Compound; Symmetry; System; Theory; Remark; ZPL (e⁻ capture at q = 0) [eV]; Lattice relaxation energy for electron capture by the 0 charge state [eV]; Average phonon energy for electron capture in charge state 0 [meV]; Lower bound on the HR factor for electron capture at charge 0; Configuration-coordinate crossing-point barrier for electron capture by the 0 charge state [eV]; Free-to-bound emission peak (radiative electron capture, initial q = 0) [eV]
monoclinic O9Se2V2; P21/c; Si on the vanadium site, Wyckoff 4e, x = 0.04, y = 0.17, z = 0.43; r²SCAN+rVV10 with HSE06 band edges; further charges may be stable; 2.03; 1.00; 67; 15.0; 0.26; 1.03